| Crystal | System | Functional | Remark | Result |
|---|---|---|---|---|
| polar orthorhombic (Pca21) Hf0.5Zr0.5O2 with Ge on 6.25% of the cation sites | stress-free, one quasi-random Hf15Zr15Ge2O64 cell, uniform polarization reversal with oxygen crossing the cation planes, through Pbcm | HSE06 on r2SCAN+rVV10 geometries | not checked against measurements | ferroelectric switching barrier 196.4 meV per formula unit |
| gaseous MoF5(NH2) | name: amidopentafluoromolybdenum | ωB97M-V without VV10//ωB97X-D3(BJ) | - | dipole moment 4.07 D |
| dissociation of H from adsorbed SiH3OC(CH3)(CHC(CH3)(O)), leaving SiH2OC(CH3)(CHC(CH3)(O))* with H* also adsorbed, at Ir(111) | - | harmonic transition-state theory on optB88-vdW//rev-vdW-DF2 | the same calculation in rev-vdW-DF2 missed its lab check on barriers; a lower, chelated state may have been missed; the barrier may be far too high, as the path may not begin at the reactant's lowest pose; it probably has a faster way to split; no saddle was found on the path; further bonds break past the saddle | log10 k_fwd (s⁻¹) at 200 °C 8.1; log10 k_fwd (s⁻¹) at 300 °C 9.3; log10 k_fwd (s⁻¹) at 400 °C 10.1 |
| w-Al0.67Sc0.33N:La with La at 8.33% of cation sites | (0001) film, εxx = εyy = +3%, single SQS cell (Al28Sc16La4N48) | LDA | the same calculation in r2SCAN+rVV10 missed its lab check | kt² 31.2 % |
| CH3CH(CH)NC(CH3)O* + O* → CH3CH(C)NC(CH3)O* + OH* on Co(0001) | - | rev-vdW-DF2 | - | r(C···H) of the scissile bond in the transition structure 2.35 angstrom; forming H-O bond distance at the TS 1.40 angstrom; imaginary frequency of the transition state (magnitude, rigid slab) 1103 cm^-1; q_Bader(ads) at the TS -1.72 e; ΔZPE‡ (forward) -0.12 eV |
| a-SiO2 with a surface OH coverage of 4.1 per nm² | SiCl4 adsorbed, 1.45 nm² supercell | rev-vdW-DF2//r2SCAN+rVV10 | not checked against measurements; one patch of a glass that a learned potential made; the reference surface relaxed to a lower form; the slab has a lower form | E_ads of the molecule (negative = bound) -0.54 eV |
| amorphous Si3N4 with 4.3 NH2 and 4.3 NH per nm² | reaction [C7H5O2]* + Ru(tmm)(CO)3 → [C7H5O2]Ru(tmm)(CO)2* + CO (Ru(tmm)(CO)3 = tricarbonyl(trimethylenemethane)ruthenium) at a full inhibitor layer of benzoic acid (bound by PhCOOH + NH2* → C7H5O2* + NH3; 4.3 per nm²), 1.16 nm² cell, gas at 10 Pa | transition-state theory on ωB97M-V//r2SCAN+rVV10 | not checked against measurements; from a constrained structure, not a true saddle; its edge-sharing tetrahedra may be unusually reactive; one patch of a glass that a learned potential made; the slab has a lower form; with estimated vibrations | log10[k(250 °C)/s⁻¹] for the adsorbed precursor state reacting -38.4 |
| amorphous SiO2 containing one OH for every six silicon atoms (simulated as Si36O75H6) | one Kr atom | transition-state theory on PBE0-D3(BJ) on r2SCAN+rVV10 geometries | not checked against measurements; the glass is a bond-switching model; may hold only below about 10^5 Pa; uncertain by an order of magnitude or more; a real film may be far more permeable | lg P at 25 °C (permeability P in mol/(m·s·Pa), dilute permeant, median over 5 cells) -38.7 |